Task: estimate the r²SCAN+D3(BJ) result for a sheet of PtV2S6 in C2/m (2 layers).
Answer: cleaving energy 0.5 J/m^2

Q: What does rVV10 give for an ultrathin sheet of In2STe in R3m (number of layers: 3)?
A: The cleaving energy is 0.4 J/m^2.